Compound & System & Theory & Remark & Net s spin on the atom (in its PAW sphere) [electrons] & Net p spin on the atom (in its PAW sphere) [electrons] & Net d spin on the atom (in its PAW sphere) [electrons] \\
\hline
InGaZnO$_4$ in the amorphous state & In atom (neighbours O at 2.05, 2.07, 2.25, 2.41 and 2.53 Å; nearest metal In at 3.34 Å; 1.97 Å from the defect) at an O vacancy (charge +1; the missing O was bonded to 2 In and 1 Ga; nearest metals In at 1.9 Å, In at 2.0 Å, Ga at 2.6 Å, Ga at 2.7 Å and In at 3.5 Å) & HSE06 on r2SCAN geometries & a learned potential made the glass & 0.061 & 0.051 & 0.010 \\